Li7MgScHf6N12 in C2 by r²SCAN => formation energy per atom -1.55 eV atom⁻¹
AlB<sub>3</sub>Be<sub>6</sub>Ga<sub>8</sub>N<sub>24</sub>Si<sub>6</sub> in #1 by HSE06 => formation energy per atom -0.98 eV atom⁻¹
Hf<sub>6</sub>In<sub>3</sub>N<sub>4</sub> in #160 by r²SCAN => formation energy per atom -1.23 eV atom⁻¹
F<sub>6</sub>LiNb in #148 by optB86b-vdW => formation energy per atom -3.22 eV atom⁻¹
Cd<sub>35</sub>HgSe<sub>8</sub>Te<sub>28</sub> in #115 by r²SCAN+rVV10 => formation energy per atom -0.51 eV atom⁻¹
YZrAl in I4/mmm by r²SCAN => formation energy per atom -0.31 eV atom⁻¹
GeOs<sub>5</sub>Ti<sub>4</sub> in #11 by r²SCAN => formation energy per atom -0.66 eV atom⁻¹
CrVO4-type O<sub>4</sub>SiTi by r²SCAN => formation energy per atom -3.04 eV atom⁻¹